Computed values

## orthorhombic Rh2B [#58]
DFT (r2SCAN) results
ρ: 10.05 g/cc
energy above the convex hull of competing phases: 19 meV atom⁻¹
E_coh per atom: 5.99 eV/atom
D(E_F): 0.74 per eV per atom

## ZnGe3As2 [I-4m2], (001) surface
DFT (r2SCAN) results
work function Φ: 4.32 eV

## tetragonal GdAu3O6(213) surface [#88]
DFT (r2SCAN) results
remark: may be polar
surface energy γ: 1.16 J/m^2

## tetragonal MgNb2Ni3Sb4 [#122]
DFT (r2SCAN) results
ρ: 8.06 g/cc
energy above the convex hull of competing phases: 195 meV atom⁻¹
E_coh per atom: 4.07 eV/atom
D(E_F): 0.26 per eV per atom